Simulation summary

PBEsol+DMFT predicts that a neutral vacant vanadium site in V2Te3 (R-3c, no. 167) (30 atoms/cell) has a long-time d-shell moment in the paramagnet (maximum over sites) of 2.324 μ_B and a maximum short-time (τ = 0) d-shell moment of 2.753 μ_B.
PBEsol+DMFT gives NbW (Cmmm, no. 65) a long-time d-shell moment in the paramagnet (maximum over sites) of 0.050 μ_B, a maximum short-time (τ = 0) d-shell moment of 1.711 μ_B and a ratio of the quasiparticle effective mass to the band mass of 1.047.
PBEsol+DMFT predicts that Co4Pt3Ni (Immm) has a long-time d-shell moment in the paramagnet (maximum over sites) of 1.158 μ_B, a maximum short-time (τ = 0) d-shell moment of 1.753 μ_B and a ratio of the quasiparticle effective mass to the band mass of 2.501.
PBEsol+DMFT gives PdSbF6 (Fm-3m, no. 225) a long-time d-shell moment in the paramagnet (maximum over sites) of 1.707 μ_B and a maximum short-time (τ = 0) d-shell moment of 1.834 μ_B.
PBEsol+DMFT gives CrWN2 (Cm, no. 8) a long-time d-shell moment in the paramagnet (maximum over sites) of 2.363 μ_B and a maximum short-time (τ = 0) d-shell moment of 2.800 μ_B.
PBEsol+DMFT gives a chromium-for-iron substitution (next to 2 Co, 4 Fe, 2 Ni and 4 Pt) in Fe6Co3Pt4Ni3 (Cmmm, no. 65) (1 of 12 replaced) a long-time d-shell moment in the paramagnet (maximum over sites) of 3.485 μ_B and a maximum short-time (τ = 0) d-shell moment of 3.752 μ_B.
PBEsol+DMFT gives Sc3CoIn (P63/mmc, no. 194) a long-time d-shell moment in the paramagnet (maximum over sites) of 0.056 μ_B, a maximum short-time (τ = 0) d-shell moment of 1.367 μ_B and a ratio of the quasiparticle effective mass to the band mass of 1.024.
PBEsol+DMFT predicts that La3Co2Si2N3 (I4/mmm) has a long-time d-shell moment in the paramagnet (maximum over sites) of 0.064 μ_B, a maximum short-time (τ = 0) d-shell moment of 1.277 μ_B and a ratio of the quasiparticle effective mass to the band mass of 1.137.
PBEsol+DMFT predicts that La2MnRh4B4 (C2/m, no. 12) has a long-time d-shell moment in the paramagnet (maximum over sites) of 1.977 μ_B and a maximum short-time (τ = 0) d-shell moment of 2.569 μ_B.
PBEsol+DMFT predicts that V4NiGa (Cmmm) has a long-time d-shell moment in the paramagnet (maximum over sites) of 0.228 μ_B, a maximum short-time (τ = 0) d-shell moment of 1.882 μ_B and a ratio of the quasiparticle effective mass to the band mass of 1.287.
PBEsol+DMFT gives Pd3Te8 (R-3, no. 148) a long-time d-shell moment in the paramagnet (maximum over sites) of 0.023 μ_B and a maximum short-time (τ = 0) d-shell moment of 0.790 μ_B.
PBEsol+DMFT gives RuAl2 (I4/mmm) a long-time d-shell moment in the paramagnet (maximum over sites) of 0.000 μ_B and a maximum short-time (τ = 0) d-shell moment of 1.382 μ_B.
PBEsol+DMFT predicts that a cadmium-for-gold substitution in TiAu2 (I4/mmm, no. 139) (1 of 18 replaced) has a long-time d-shell moment in the paramagnet (maximum over sites) of 0.485 μ_B and a maximum short-time (τ = 0) d-shell moment of 1.712 μ_B.
PBEsol+DMFT gives the Ti6Ga2As (10-10) surface (P-62m, no. 189) (6.0 Å thick film) a long-time d-shell moment in the paramagnet (maximum over sites) of 0.673 μ_B, a maximum short-time (τ = 0) d-shell moment of 1.771 μ_B and a ratio of the quasiparticle effective mass to the band mass of 1.455.
PBEsol+DMFT gives a nitrogen-for-oxygen substitution (next to 1 Ni and 3 Ti) in NiTi2O5 (Cmcm, no. 63) (1 of 30 replaced) a long-time d-shell moment in the paramagnet (maximum over sites) of 1.852 μ_B and a maximum short-time (τ = 0) d-shell moment of 1.897 μ_B.
PBEsol+DMFT predicts that the LiVSe2 (11-20) surface (R3m, no. 160) (6.7 Å thick film) has a long-time d-shell moment in the paramagnet (maximum over sites) of 0.233 μ_B and a maximum short-time (τ = 0) d-shell moment of 1.787 μ_B.
PBEsol+DMFT predicts that Tl2MnSnCl6 (R-3) (remark: not the ground state) has a long-time d-shell moment in the paramagnet (maximum over sites) of 4.846 μ_B and a maximum short-time (τ = 0) d-shell moment of 4.862 μ_B.
PBEsol+DMFT gives Ti3InN (R-3m) a long-time d-shell moment in the paramagnet (maximum over sites) of 0.258 μ_B, a maximum short-time (τ = 0) d-shell moment of 1.620 μ_B and a ratio of the quasiparticle effective mass to the band mass of 1.325.
PBEsol+DMFT gives Li substituting for Au in Mn2AuC (R-3m) (25% Li) a long-time d-shell moment in the paramagnet (maximum over sites) of 2.509 μ_B and a maximum short-time (τ = 0) d-shell moment of 2.957 μ_B.
PBEsol+DMFT predicts that a (110)-oriented film of MgCo3Al2 (roughly 8 angstroms thick) has a long-time d-shell moment in the paramagnet (maximum over sites) of 0.677 μ_B, a maximum short-time (τ = 0) d-shell moment of 1.414 μ_B and a ratio of the quasiparticle effective mass to the band mass of 1.954.
PBEsol+DMFT gives a germanium-for-antimony substitution in copper(I) hexafluoroantimonate (CuSbF6) (Fm-3m, no. 225) (1 of 4 replaced) a long-time d-shell moment in the paramagnet (maximum over sites) of 0.923 μ_B and a maximum short-time (τ = 0) d-shell moment of 0.995 μ_B.
PBEsol+DMFT gives Rb2VSe5 (C2) (remark: not the ground state) a long-time d-shell moment in the paramagnet (maximum over sites) of 1.097 μ_B and a maximum short-time (τ = 0) d-shell moment of 1.920 μ_B.
PBEsol+DMFT predicts that Rh4Ni (R-3m, no. 166) has a long-time d-shell moment in the paramagnet (maximum over sites) of 0.285 μ_B, a maximum short-time (τ = 0) d-shell moment of 1.313 μ_B and a ratio of the quasiparticle effective mass to the band mass of 1.431.
PBEsol+DMFT predicts that Ti4Zn (Fmmm) has a long-time d-shell moment in the paramagnet (maximum over sites) of 0.240 μ_B, a maximum short-time (τ = 0) d-shell moment of 1.716 μ_B and a ratio of the quasiparticle effective mass to the band mass of 1.229.